Relaxed structures from a DFT study of interstitial C near the interface of HfO2/SiO2 on Si(001) (model 2)

They can include metastable forms and reference structures, such as a clean host or a free molecule. Learned potentials proposed many of the starting structures, and made any amorphous part.

A periodic cell (CH4Hf33O130Si122), relaxed in r2SCAN:
290
Lattice="10.8885 0 0 0 10.8885 0 -0.2638 -0.329 39.0348" pbc="T T T"
O 7.932 7.962 0.182
O 2.727 8.031 0.251
O 2.656 2.548 0.377
Si 9.014 9.147 0.535
Si 7.371 1.606 0.6
Si 1.63 6.863 0.588
Si 8.974 3.422 0.707
Si 6.815 6.863 0.666
Si 3.821 9.163 0.729
Si 1.555 1.405 0.754
Si 3.732 3.685 0.824
Si 10.762 7.998 1.728
Si 5.466 2.489 1.838
Si 8.011 5.217 1.89
Si 10.757 2.519 1.967
Si 2.656 10.7 2.039
Si 8.087 10.737 2.016
Si 2.6 5.293 2.074
Si 5.351 8.017 2.074
Si 9.444 6.616 3.19
Si 4.085 1.18 3.302
Si 6.686 3.891 3.309
Si 1.203 9.313 3.259
Si 9.501 1.127 3.382
Si 1.191 3.925 3.35
Si 4.008 6.613 3.399
Si 6.689 9.42 3.384
Si 2.655 2.554 4.628
Si 8.099 7.986 4.618
Si 8.084 2.533 4.657
Si 5.354 5.23 4.717
Si 10.744 5.298 4.679
Si 2.59 7.989 4.661
Si 10.827 10.657 4.72
Si 5.339 10.735 4.757
Si 1.314 1.173 6.013
Si 9.413 3.908 6.036
Si 1.25 6.631 6.035
Si 6.735 6.626 6.01
Si 3.95 9.344 6.047
Si 6.729 1.205 6.062
Si 3.977 3.893 6.062
Si 9.433 9.319 6.052
Si 10.817 2.537 7.357
Si 5.368 2.556 7.419
Si 2.614 5.276 7.398
Si 8.066 5.271 7.399
Si 5.343 7.972 7.37
Si 10.798 7.974 7.415
Si 2.625 10.712 7.418
Si 8.073 10.706 7.399
Si 9.448 1.191 8.738
Si 1.263 3.903 8.746
Si 6.704 9.327 8.74
Si 4.007 1.178 8.751
Si 6.72 3.931 8.787
Si 3.982 6.633 8.768
Si 9.43 6.617 8.762
Si 1.258 9.346 8.777
Si 2.653 2.555 10.083
Si 8.129 2.581 10.122
Si 10.775 5.248 10.112
Si 5.344 5.283 10.142
Si 2.631 8.002 10.15
Si 8.068 7.976 10.114
Si 5.355 10.691 10.094
Si 10.751 10.685 10.112
Si 1.258 1.182 11.373
Si 6.755 1.168 11.391
Si 4.004 3.893 11.487
Si 1.221 6.617 11.461
Si 6.723 6.635 11.505
Si 9.39 9.33 11.514
Si 4.013 9.371 11.511
Si 9.465 3.937 11.564
Si 0.014 2.518 12.817
Si 5.435 2.492 12.766
Si 2.595 5.269 12.795
Si 8.029 10.738 12.844
Si 2.581 10.77 12.77
Si 8.043 5.291 12.934
Si 10.735 7.94 12.868
Si 5.416 8.035 12.877
Si 9.485 1.18 14.123
Si 3.961 1.252 14.103
Si 3.998 6.625 14.1
Si 1.254 9.358 14.104
Si 6.716 3.81 14.247
Si 1.361 3.853 14.242
Si 6.659 9.483 14.332
Si 9.338 6.689 14.372
Si 4.951 4.898 15.328
Si 3.38 3.12 15.437
Si 10.53 4.928 15.398
Si 2.803 8.169 15.374
Si 10.645 10.538 15.45
Si 8.367 2.655 15.547
Si 4.868 10.544 15.556
Si 8.275 8.464 15.707
O 9.414 3.854 15.918
O 3.865 9.294 15.921
O 9.524 9.472 16.033
H 0.409 0.288 16.627
O 2.083 7.458 16.65
H 5.252 5.247 16.747
O 0.428 5.332 16.747
O 8.039 1.886 16.95
O 5.044 0.402 17.008
O 3.786 2.717 17.008
O 7.556 8.32 17.194
Si 1.182 6.477 17.54
Si 4.639 1.69 17.923
O 0.021 7.368 18.222
Si 7.596 1.46 18.452
O 7.554 10.711 18.522
O 6.075 2.072 18.618
O 2.131 5.641 18.562
Si 7.575 9.1 18.623
O 3.88 7.463 19.106
O 3.58 1.502 19.168
O 8.896 8.619 19.44
O 4.189 9.984 19.443
O 6.333 8.525 19.527
O 8.64 2.032 19.56
Si 10.347 7.914 19.62
Si 3.069 6.205 19.733
Si 4.763 8.556 19.907
Si 3.637 0.349 20.268
O 4.183 5.188 20.273
O 0.574 8.797 20.319
O 10.459 3.813 20.589
O 9.967 6.609 20.577
Si 9.642 2.403 20.816
O 6.793 5.818 20.785
O 2.02 6.589 20.939
O 2.227 -0.107 20.979
O 10.731 1.161 21.005
Si 5.428 5.132 21.302
O 4.576 0.719 21.517
O 4.27 8.379 21.463
O 5.588 3.582 21.688
Hf 8.269 6.729 21.717
Hf 1.95 8.531 21.748
O 6.989 10.496 21.737
Hf 0.246 5.257 21.837
Si 1.012 0.565 21.942
O 8.775 2.447 22.199
O 9.122 8.67 22.247
Si 5.699 0.249 22.536
O 6.837 7.987 22.659
Si 7.721 9.386 22.682
O 0.673 10.044 22.723
O 9.201 5.465 22.832
O 5.091 5.777 22.815
O 1.657 1.611 22.945
O 0.573 7.389 22.994
O -0.005 3.734 23.086
O 2.039 5.049 23.136
O 6.097 1.517 23.478
Hf 5.42 3.548 23.626
Hf 4.927 7.742 23.631
O 2.925 8.225 23.555
O 5.401 10.012 23.702
Hf 9.121 3.329 23.938
Hf 1.623 3.224 24.14
Hf 10.38 8.896 24.064
O 8.153 10.085 24.08
O 3.685 2.829 24.308
O 7.214 4.001 24.291
Hf 1.962 6.589 24.485
O 8.952 7.746 24.985
Hf 6.695 0.381 25.24
O -0.132 2.422 25.233
O 3.829 6.552 25.179
O 8.268 1.869 25.299
O 6.158 7.517 25.293
O 0.657 5.233 25.352
O 0.086 10.283 25.464
O 0.657 7.848 25.627
O 5.234 4.356 25.864
O 9.11 4.482 25.94
Hf 9.972 6.351 26.105
O 5.832 1.935 26.154
O 2.042 3.339 26.16
Hf 9.809 0.848 26.334
Hf 3.919 2.703 26.41
Hf 7.18 3.567 26.409
Hf 7.5 8.553 26.471
O 5.725 10.018 26.454
O 8.225 10.479 26.571
Hf 5.185 6.273 26.742
Hf 0.216 3.717 27.03
O 3.32 0.917 27.188
Hf 1.22 9.499 27.187
O 3.098 8.77 27.274
O 6.87 5.222 27.53
O 8.959 7.523 27.484
O 9.718 2.338 27.735
O 0.043 0.082 27.939
O -0.136 5.578 27.856
O 6.273 7.757 27.865
Hf 4.505 10.119 28.138
O 3.825 6.157 28.21
O 7.236 2.769 28.326
O 3.859 3.436 28.293
O 1.095 2.726 28.544
O 0.755 8.071 28.489
Hf 2.831 1.802 29.145
O 6.463 10.109 29.11
Hf 2.727 7.661 29.225
O 2.39 10.254 29.178
Hf 9.959 7.073 29.266
O 4.622 0.875 29.381
Hf 10.511 1.437 29.534
Hf 7.176 4.508 29.488
Hf 6.578 1.265 29.641
O 4.436 8.59 29.647
O 8.931 5.359 29.743
O 8.606 0.797 29.866
Hf 4.095 4.724 29.946
Hf 6.374 8.107 29.913
O 5.927 6.016 29.965
O 8.558 8.358 30.066
O 5.66 3.244 30.237
O 2.674 6.008 30.462
O 1.485 1.289 30.561
O 2.928 3.24 30.744
O 10.605 10.376 30.759
O -0.184 6.474 31.016
O 1.841 8.256 31.023
O 10.458 2.853 31.091
Hf 1.745 10.23 31.209
Hf 8.679 10.167 31.212
O 7.808 3.864 31.442
O 6.713 1.196 31.605
Hf 9.748 4.722 31.608
O 6.839 9.223 31.671
O 3.606 10.217 32.008
Hf 1.492 2.755 32.14
O 4.875 4.732 32.12
Hf 1.548 6.589 32.222
Hf 6.208 3.012 32.272
O 0.857 4.639 32.455
O 5.637 7.295 32.477
O 1.289 0.634 32.908
Si 4.753 6.037 33.095
Si 6.396 8.596 33.102
O 3.241 6.489 33.248
O 8.909 10.376 33.184
O 4.451 1.395 33.306
O 9.028 5.392 33.304
C 3.278 1.932 33.495
Si 4.153 10.505 33.472
O 0.565 7.602 33.587
O 5.442 9.651 33.874
O 7.656 8.327 34.078
O 6.466 3.352 34.194
O 1.127 2.61 34.346
Si 1.925 0.891 34.431
O 5.47 5.78 34.502
Si 8.662 9.558 34.566
O 3.03 10.485 34.606
Si 9.149 5.278 34.905
Si 0.063 7.707 35.104
Si 6.302 4.588 35.21
O 10.061 9.06 35.22
O 9.977 3.933 35.253
O 9.928 6.53 35.533
Si 0.619 3.57 35.569
O 1.01 0.444 35.711
O 1.533 4.891 35.73
O 7.732 5.165 35.66
O 7.893 10.335 35.78
O 1.337 7.529 36.112
O 5.429 4.234 36.513
Si 1.882 6.126 36.735
O 0.68 2.695 36.932
O 3.498 6.133 36.927
O 9.583 0.986 36.98
Si 0.301 1.115 36.99
Si 8.385 -0.065 37.248
Si 4.638 5.167 37.566
O 7.173 0.667 38.074
O 8.989 9.597 38.147
O 1.108 5.855 38.153
O 0.828 0.44 38.36
H 9.1 3.464 38.355
O 5.72 6.052 38.382
O 3.908 4.096 38.499
H 4.184 9.429 38.555

A periodic cell (CH4Hf33O130Si122, charge -2), relaxed in r2SCAN:
290
Lattice="10.8885 0 0 0 10.8885 0 -0.2638 -0.329 39.0348" pbc="T T T"
O 7.923 7.981 0.168
O 2.738 8.037 0.254
O 2.671 2.562 0.415
Si 9.017 9.16 0.509
Si 7.427 1.642 0.591
Si 1.629 6.871 0.558
Si 6.795 6.887 0.644
Si 9.011 3.455 0.719
Si 3.825 9.171 0.736
Si 1.572 1.414 0.768
Si 3.745 3.703 0.844
Si 10.766 8.008 1.713
Si 5.492 2.499 1.827
Si 8.011 5.242 1.875
Si 10.774 2.528 1.983
Si 8.101 10.749 2.004
Si 2.598 5.311 2.074
Si 5.357 8.031 2.084
Si 2.666 10.707 2.053
Si 9.45 6.629 3.183
Si 4.108 1.188 3.301
Si 6.702 3.901 3.304
Si 1.208 9.315 3.26
Si 9.512 1.13 3.386
Si 1.206 3.935 3.361
Si 4.012 6.622 3.403
Si 6.704 9.434 3.383
Si 2.673 2.559 4.628
Si 8.11 7.994 4.617
Si 8.094 2.538 4.656
Si 5.362 5.233 4.713
Si 10.746 5.304 4.678
Si 2.595 7.994 4.666
Si 10.837 10.659 4.724
Si 5.353 10.741 4.761
Si 1.329 1.175 6.013
Si 9.424 3.909 6.039
Si 1.257 6.631 6.037
Si 6.745 6.628 6.008
Si 3.96 9.347 6.049
Si 6.742 1.21 6.066
Si 3.991 3.894 6.066
Si 9.444 9.32 6.058
Si 10.829 2.537 7.355
Si 5.378 2.554 7.422
Si 2.622 5.272 7.396
Si 8.073 5.271 7.397
Si 5.351 7.97 7.368
Si 10.805 7.97 7.416
Si 2.635 10.711 7.419
Si 8.082 10.704 7.4
Si 9.461 1.187 8.736
Si 1.275 3.897 8.749
Si 6.714 9.32 8.741
Si 4.019 1.173 8.754
Si 6.732 3.926 8.789
Si 3.993 6.627 8.767
Si 9.438 6.611 8.765
Si 1.271 9.338 8.774
Si 2.664 2.548 10.08
Si 8.143 2.574 10.115
Si 10.783 5.239 10.107
Si 5.352 5.272 10.137
Si 2.642 7.995 10.142
Si 8.074 7.967 10.113
Si 5.364 10.681 10.09
Si 10.759 10.672 10.102
Si 1.268 1.166 11.361
Si 6.768 1.158 11.383
Si 4.016 3.882 11.486
Si 1.231 6.609 11.455
Si 6.73 6.621 11.504
Si 9.399 9.32 11.51
Si 4.023 9.359 11.508
Si 9.475 3.925 11.561
Si 0.022 2.497 12.799
Si 5.448 2.479 12.756
Si 2.602 5.253 12.782
Si 8.036 10.725 12.834
Si 2.59 10.755 12.757
Si 8.053 5.273 12.927
Si 10.742 7.928 12.855
Si 5.417 8.017 12.87
Si 3.976 1.23 14.089
Si 9.492 1.165 14.116
Si 3.996 6.607 14.099
Si 1.265 9.341 14.093
Si 1.38 3.82 14.218
Si 6.732 3.788 14.245
Si 6.671 9.46 14.319
Si 9.355 6.668 14.362
Si 4.96 4.878 15.314
Si 3.398 3.095 15.424
Si 10.553 4.9 15.372
Si 2.802 8.151 15.379
Si 10.653 10.518 15.434
Si 4.881 10.517 15.538
Si 8.385 2.636 15.555
Si 8.288 8.439 15.694
O 9.432 3.838 15.914
O 3.872 9.276 15.913
O 9.537 9.45 16.021
H 0.417 0.269 16.61
H 5.266 5.232 16.731
O 0.49 5.292 16.7
O 2.069 7.464 16.661
O 5.071 0.38 16.983
O 8.072 1.869 16.962
O 3.813 2.69 16.994
O 7.567 8.286 17.176
Si 1.218 6.421 17.54
Si 4.66 1.657 17.912
O 0.029 7.238 18.259
Si 7.619 1.418 18.46
O 2.209 5.568 18.506
O 7.572 10.669 18.502
O 6.095 2.032 18.61
Si 7.593 9.055 18.616
O 3.596 1.458 19.145
O 3.923 7.394 19.053
O 8.917 8.569 19.412
O 4.167 9.931 19.382
O 6.339 8.495 19.508
O 8.65 1.966 19.586
Si 10.344 7.829 19.641
Si 3.13 6.13 19.701
Si 4.76 8.513 19.864
Si 3.648 0.294 20.241
O 4.261 5.143 20.256
O 0.577 8.734 20.299
O 10.453 3.749 20.596
O 9.944 6.545 20.613
Si 9.644 2.342 20.86
O 6.844 5.673 20.915
O 2.06 6.508 20.884
O 2.24 -0.139 20.96
O 10.737 1.102 21.049
Si 5.417 5.069 21.396
O 4.249 8.346 21.409
O 4.633 0.648 21.455
Hf 1.973 8.442 21.711
O 5.469 3.526 21.831
Hf 8.298 6.642 21.819
O 7.033 10.444 21.779
Hf 0.276 5.16 21.871
Si 1.041 0.507 21.964
O 8.765 2.397 22.23
O 9.147 8.629 22.297
Si 5.699 0.167 22.533
O 6.839 7.926 22.64
Si 7.732 9.31 22.72
O 0.718 9.969 22.724
O 5.036 5.803 22.832
O 9.264 5.38 22.915
O 0.609 7.28 22.905
O 1.687 1.535 22.979
O 0.02 3.61 23.087
O 2.071 4.921 23.106
O 6.086 1.426 23.493
O 2.91 8.159 23.518
Hf 4.92 7.731 23.629
O 5.327 9.921 23.649
Hf 5.382 3.419 23.78
Hf 9.141 3.283 23.984
Hf 10.496 8.823 24.104
Hf 1.633 3.138 24.213
O 8.037 9.957 24.177
O 7.215 3.947 24.303
Hf 1.987 6.489 24.433
O 3.665 2.671 24.457
O 8.99 7.669 24.903
O 3.817 6.563 25.194
Hf 6.717 0.382 25.269
O 8.278 1.832 25.342
O -0.12 2.37 25.29
O 0.708 5.091 25.322
O 6.171 7.481 25.252
O 0.653 7.681 25.463
O 0.125 10.24 25.553
O 5.205 4.343 25.882
O 9.12 4.447 25.944
Hf 10.031 6.288 26.048
O 5.815 1.969 26.101
O 2.059 3.256 26.237
Hf 7.583 8.51 26.349
Hf 9.811 0.817 26.414
Hf 7.162 3.603 26.435
O 5.72 10.031 26.431
Hf 3.851 2.444 26.587
O 8.227 10.449 26.624
Hf 5.177 6.265 26.721
O 2.969 0.605 26.858
Hf 0.268 3.68 27.103
Hf 1.512 9.965 27.321
O 8.977 7.437 27.379
O 3.172 8.748 27.369
O 6.854 5.261 27.527
O 9.741 2.371 27.788
O -0.041 5.592 27.829
O 6.309 7.827 27.784
O -0.016 0.149 28.036
Hf 4.573 10.098 28.12
O 3.862 6.163 28.225
O 7.25 2.827 28.345
O 3.674 3.465 28.346
O 0.837 8.242 28.477
O 4.677 1.171 28.709
O 1.146 2.641 28.651
Hf 10.045 7.176 29.166
Hf 2.727 7.674 29.199
O 6.373 10.211 29.233
O 2.454 10.564 29.194
Hf 2.818 1.866 29.456
Hf 7.182 4.572 29.521
O 4.458 8.606 29.647
Hf 6.524 1.356 29.652
Hf 10.477 1.508 29.666
O 8.92 5.467 29.702
Hf 6.413 8.101 29.804
O 8.605 8.484 29.787
Hf 4.058 4.784 29.944
O 8.534 0.868 29.971
O 5.925 6.094 29.98
O 5.598 3.335 30.206
O 2.58 6.023 30.423
O 10.608 10.409 30.709
O 1.381 1.378 30.856
O 2.98 3.283 30.892
O 10.32 3.003 31.035
O 10.606 6.666 31.01
O 1.975 8.356 31.038
Hf 8.712 10.114 31.13
Hf 1.702 10.289 31.409
O 7.71 3.982 31.457
O 6.437 1.301 31.599
Hf 9.679 4.836 31.605
O 7.055 8.89 31.616
O 3.677 -0.191 31.734
O 4.834 4.898 32.133
Hf 1.479 6.697 32.188
Hf 6.024 3.123 32.328
Hf 1.448 2.891 32.357
O 0.8 4.792 32.358
O 5.364 7.507 32.725
Si 6.388 8.695 33.087
O 8.847 10.35 33.117
O 1.154 -0.002 33.208
Si 4.376 0.057 33.171
Si 4.605 6.134 33.191
O 4.422 1.745 33.314
O 3.064 6.456 33.331
O 9.068 5.332 33.412
O 5.727 10.117 33.444
O 0.471 7.679 33.561
C 3.015 2.109 33.663
O 0.582 2.751 34.186
O 6.531 3.483 34.197
O 7.554 8.395 34.174
Si 2.126 0.601 34.393
O 3.421 10.466 34.401
Si 8.62 9.612 34.546
O 5.292 5.788 34.588
Si 9.076 5.359 35.02
Si 0.015 7.784 35.086
Si 6.252 4.669 35.234
O 10.031 9.153 35.217
Si 0.452 3.595 35.554
O 9.858 6.652 35.56
O 9.799 4.062 35.658
O 1.416 4.906 35.679
O 7.61 5.395 35.685
O 1.33 0.376 35.798
O 7.887 10.428 35.764
O 1.309 7.555 36.075
O 5.444 4.236 36.565
Si 1.82 6.123 36.67
O 9.739 0.915 36.881
Si 0.459 1.083 36.943
O 0.76 2.668 36.859
O 3.437 6.102 36.894
Si 8.473 -0.028 37.206
Si 4.599 5.183 37.556
O 7.305 0.75 38.063
O 1.08 5.886 38.126
O 9.006 9.61 38.13
O 0.881 0.446 38.376
H 9.152 3.469 38.364
O 5.649 6.114 38.385
O 3.893 4.131 38.529
H 4.194 9.443 38.568

A periodic cell (CH4Hf33O130Si122, charge -1, net moment 1 μB), relaxed in r2SCAN:
290
Lattice="10.8885 0 0 0 10.8885 0 -0.2638 -0.329 39.0348" pbc="T T T"
O 2.738 8.038 0.247
O 7.927 7.982 0.162
O 2.668 2.562 0.405
Si 9.019 9.162 0.501
Si 7.422 1.64 0.579
Si 1.63 6.871 0.55
Si 6.8 6.888 0.636
Si 9.009 3.454 0.704
Si 3.826 9.172 0.722
Si 1.568 1.415 0.76
Si 3.742 3.703 0.835
Si 10.767 8.009 1.704
Si 5.49 2.499 1.817
Si 8.012 5.241 1.865
Si 10.77 2.53 1.972
Si 2.666 10.707 2.042
Si 8.1 10.75 1.994
Si 2.596 5.311 2.066
Si 5.358 8.032 2.072
Si 9.45 6.63 3.172
Si 1.207 9.316 3.249
Si 4.106 1.189 3.289
Si 1.203 3.937 3.35
Si 6.7 3.902 3.292
Si 9.509 1.132 3.374
Si 4.012 6.623 3.39
Si 6.702 9.436 3.372
Si 8.092 2.539 4.646
Si 2.67 2.559 4.618
Si 8.108 7.995 4.606
Si 5.362 5.234 4.702
Si 10.745 5.306 4.668
Si 2.594 7.995 4.655
Si 5.351 10.743 4.75
Si 10.835 10.66 4.712
Si 1.327 1.175 6.002
Si 9.422 3.911 6.029
Si 1.256 6.632 6.027
Si 6.744 6.629 5.997
Si 3.96 9.348 6.038
Si 9.443 9.322 6.046
Si 6.74 1.21 6.055
Si 3.99 3.896 6.054
Si 10.827 2.537 7.348
Si 5.376 2.555 7.415
Si 2.621 5.274 7.39
Si 8.072 5.272 7.39
Si 5.351 7.971 7.361
Si 10.804 7.972 7.409
Si 2.633 10.712 7.411
Si 8.081 10.706 7.393
Si 4.016 1.175 8.746
Si 9.459 1.188 8.73
Si 1.273 3.899 8.741
Si 6.712 9.323 8.735
Si 6.729 3.928 8.782
Si 3.992 6.629 8.761
Si 9.436 6.613 8.758
Si 1.268 9.341 8.768
Si 2.661 2.548 10.081
Si 8.138 2.575 10.116
Si 10.782 5.241 10.107
Si 5.352 5.276 10.137
Si 2.639 7.995 10.144
Si 8.072 7.969 10.114
Si 5.362 10.685 10.091
Si 10.758 10.676 10.103
Si 1.266 1.167 11.365
Si 6.764 1.16 11.388
Si 4.015 3.885 11.484
Si 1.23 6.608 11.457
Si 6.729 6.623 11.507
Si 9.399 9.322 11.511
Si 4.021 9.36 11.508
Si 9.473 3.926 11.561
Si 0.018 2.498 12.809
Si 5.445 2.482 12.766
Si 2.602 5.255 12.792
Si 8.035 10.727 12.843
Si 2.589 10.757 12.766
Si 8.051 5.275 12.935
Si 10.743 7.928 12.864
Si 5.417 8.019 12.879
Si 3.972 1.234 14.098
Si 9.49 1.167 14.127
Si 3.997 6.609 14.108
Si 1.264 9.344 14.101
Si 1.372 3.825 14.228
Si 6.727 3.793 14.254
Si 6.669 9.463 14.328
Si 9.352 6.671 14.371
Si 4.957 4.881 15.329
Si 3.392 3.097 15.44
Si 10.548 4.905 15.386
Si 2.8 8.151 15.389
Si 10.653 10.521 15.447
Si 8.378 2.638 15.566
Si 4.879 10.522 15.551
Si 8.284 8.441 15.706
O 9.424 3.843 15.916
O 3.872 9.277 15.913
O 9.536 9.449 16.023
H 0.416 0.271 16.623
H 5.258 5.231 16.747
O 0.489 5.291 16.71
O 2.062 7.464 16.663
O 5.062 0.385 16.993
O 8.063 1.869 16.967
O 3.807 2.692 17.004
O 7.562 8.288 17.183
Si 1.214 6.423 17.551
Si 4.653 1.66 17.927
O 0.025 7.242 18.263
Si 7.613 1.42 18.469
O 2.21 5.572 18.51
O 7.563 10.671 18.503
O 6.09 2.037 18.617
Si 7.59 9.059 18.625
O 3.916 7.407 19.056
O 3.588 1.46 19.155
O 8.919 8.578 19.413
O 4.176 9.938 19.4
O 6.34 8.493 19.515
O 8.648 1.967 19.588
Si 10.342 7.836 19.645
Si 3.128 6.139 19.705
Si 4.762 8.515 19.875
Si 3.644 0.298 20.255
O 4.264 5.153 20.253
O 0.577 8.739 20.3
O 10.447 3.752 20.594
O 9.941 6.552 20.617
Si 9.64 2.345 20.862
O 6.849 5.697 20.899
O 2.057 6.512 20.886
O 2.236 -0.142 20.966
O 10.735 1.106 21.053
Si 5.433 5.07 21.377
O 4.254 8.335 21.419
O 4.621 0.66 21.472
Hf 1.968 8.445 21.716
O 5.501 3.523 21.796
Hf 8.299 6.653 21.825
O 7.024 10.458 21.789
Hf 0.27 5.161 21.868
Si 1.037 0.508 21.968
O 8.758 2.398 22.23
O 9.14 8.638 22.297
Si 5.691 0.181 22.547
O 6.834 7.934 22.642
Si 7.726 9.32 22.723
O 0.713 9.972 22.73
O 5.055 5.77 22.839
O 9.258 5.381 22.918
O 0.604 7.286 22.908
O 1.687 1.534 22.982
O 0.014 3.609 23.082
O 2.064 4.926 23.102
O 6.068 1.442 23.509
O 2.911 8.157 23.522
Hf 4.92 7.727 23.626
Hf 5.375 3.464 23.746
O 5.327 9.928 23.66
Hf 9.135 3.283 23.982
Hf 10.49 8.825 24.106
Hf 1.625 3.142 24.206
O 8.039 9.961 24.181
O 7.205 3.944 24.31
O 3.669 2.701 24.442
Hf 1.982 6.489 24.433
O 8.983 7.668 24.899
O 3.819 6.547 25.186
O 6.169 7.475 25.249
Hf 6.706 0.381 25.271
O 8.268 1.833 25.345
O -0.132 2.367 25.282
O 0.7 5.09 25.316
O 0.647 7.68 25.464
O 0.131 10.239 25.562
O 5.199 4.325 25.893
O 9.117 4.439 25.949
Hf 10.022 6.287 26.041
O 5.815 1.938 26.159
O 2.042 3.25 26.231
Hf 7.579 8.512 26.347
Hf 9.805 0.816 26.411
Hf 7.158 3.579 26.438
O 5.724 10.011 26.432
Hf 3.852 2.478 26.563
O 8.226 10.448 26.625
Hf 5.184 6.258 26.715
O 2.986 0.629 26.899
Hf 0.251 3.681 27.094
Hf 1.508 9.965 27.32
O 8.979 7.442 27.378
O 3.172 8.76 27.364
O 6.856 5.249 27.524
O 9.731 2.364 27.79
O -0.044 5.595 27.823
O 6.315 7.811 27.782
O -0.015 0.154 28.039
Hf 4.58 10.106 28.118
O 3.865 6.16 28.217
O 3.684 3.462 28.339
O 7.256 2.821 28.359
O 0.841 8.245 28.471
O 1.129 2.659 28.652
O 4.675 1.15 28.782
Hf 10.051 7.17 29.157
Hf 2.736 7.668 29.181
O 6.392 10.205 29.22
O 2.44 10.562 29.211
Hf 2.808 1.866 29.43
Hf 7.184 4.575 29.509
O 4.46 8.611 29.638
Hf 6.526 1.351 29.664
Hf 10.474 1.501 29.661
O 8.929 5.456 29.7
Hf 6.417 8.105 29.799
O 8.608 8.469 29.797
Hf 4.063 4.781 29.941
O 8.539 0.869 29.996
O 5.925 6.093 29.981
O 5.607 3.342 30.209
O 2.588 6.022 30.418
O 10.617 10.403 30.698
O 1.387 1.379 30.851
O 2.975 3.281 30.885
O 10.611 6.664 31.007
O 1.98 8.348 31.023
O 10.344 2.991 31.071
Hf 8.723 10.102 31.131
Hf 1.717 10.281 31.371
O 7.723 3.978 31.458
O 6.422 1.302 31.612
Hf 9.683 4.839 31.601
O 7.042 8.908 31.616
O 3.681 -0.227 31.776
O 4.833 4.884 32.139
Hf 1.487 6.707 32.177
Hf 1.422 2.907 32.32
Hf 6.057 3.133 32.318
O 0.815 4.794 32.34
O 5.381 7.491 32.729
Si 6.403 8.679 33.093
O 8.86 10.344 33.116
O 1.155 0.001 33.178
Si 4.377 0.008 33.211
Si 4.609 6.125 33.192
O 3.068 6.453 33.325
O 4.401 1.707 33.362
O 9.078 5.335 33.407
O 5.734 10.089 33.492
O 0.478 7.675 33.559
C 3.022 2.051 33.65
O 0.616 2.776 34.175
O 6.528 3.469 34.202
O 7.58 8.375 34.165
Si 2.1 0.533 34.394
O 3.403 10.418 34.429
Si 8.633 9.603 34.543
O 5.285 5.772 34.593
Si 9.08 5.361 35.015
Si 0.023 7.78 35.085
Si 6.255 4.66 35.236
O 10.044 9.152 35.218
Si 0.457 3.602 35.549
O 9.804 4.061 35.649
O 9.865 6.649 35.56
O 1.43 4.905 35.677
O 7.613 5.392 35.677
O 1.304 0.36 35.794
O 7.889 10.416 35.756
O 1.317 7.556 36.072
O 5.449 4.227 36.569
Si 1.829 6.125 36.667
O 0.766 2.662 36.845
O 9.724 0.926 36.878
Si 0.442 1.083 36.941
O 3.446 6.105 36.89
Si 8.465 -0.03 37.199
Si 4.604 5.183 37.552
O 7.293 0.744 38.053
O 1.084 5.884 38.12
O 9.007 9.614 38.124
O 0.871 0.446 38.371
H 9.15 3.471 38.35
O 5.655 6.112 38.378
O 3.889 4.134 38.524
H 4.193 9.445 38.555
